At the HSE06 level, hydrogen interstitial in melt-quenched amorphous InGaZnO₄ (3 K/ps) (N = 168 atoms, sample 7) (remark: a learned potential made the glass; the activation energy is too high, to judge by measurements) shows an Em (long-range, from the deepest site), q = +1 of 1.15 eV.